First-principles data

LiSnAs (space group R-3m); r2SCAN+rVV10; net magnetic moment: 0.00 μB/atom
FeCoAs (space group P-62m); DFT-r2SCAN; bulk modulus: 161 GPa
Er2MoO5 (space group P4/m); DFT-r2SCAN; shear modulus: 71 GPa; Young's modulus: 186 GPa
FePdP (space group Pnma), (210) facet; DFT-r2SCAN; surface energy: 1.25 J/m2
BaAgNiMn3F11 (space group R3c); DFT-r2SCAN; largest atomic moment: 4.21 μB; magnetisation: 0.00 T; lead of parallel spins over the best other order: -26 meV per magnetic atom
SrLaAlTiO6 (space group F-43m); B3LYP; theoretical band gap: 4.73 eV
YIrB (space group I4_1md); DFT-r2SCAN; net magnetic moment: 0.00 μB/atom
Zr2FeNi (space group Pmma), double counting: fixed, bands: pbesol, kelvin: 600; PBEsol+DMFT at 600 K with a fixed double counting, paramagnetic; paramagnet's gap by DMFT: 0.0 eV; mass enhancement by DMFT: 1.45; electronic heat capacity coefficient γ by DMFT, per formula unit: 16.8 mJ/(mol K²); paramagnet's largest lasting local moment along one axis by DMFT: 0.70 μB; largest instantaneous local moment along one axis by DMFT: 1.92 μB
CaZn2Cl6 (space group P-31m); DFT-HSE06; theoretical band gap: 5.82 eV
Mg2ZnO3 (space group Immm); DFT-r2SCAN; shear modulus: 110 GPa; Young's modulus: 274 GPa
Mn2BiTe (space group Pnma); DFT-r2SCAN; net magnetic moment: 2.15 μB/atom
YInHfTe5 (space group I4mm); r2SCAN+rVV10; formation energy: -0.69 eV/atom
LaCo4B (space group P6/mmm); DFT-r2SCAN; volume: 13.0 Å³/atom
MgInAsTe (space group Pmn2_1); r2SCAN+rVV10; formation energy: -0.66 eV/atom
MnTc3O8 (space group P2); DFT-r2SCAN; density: 6.33 g/cm³; energy above competing phases: 18 meV/atom; cohesive energy: 5.45 eV/atom
SrFeAsO (space group P4/nmm); DFT-r2SCAN; formation energy: -1.26 eV/atom